DFT results

compound	space group	case	theory	γ_surf [J m-2]
BaGa2SiS6(010) surface	P1, triclinic	-	r2SCAN	0.41
CsBeCl3 (cesium beryllium chloride)	R3m, rhombohedral	(11-20) surface	r2SCAN+rVV10	0.20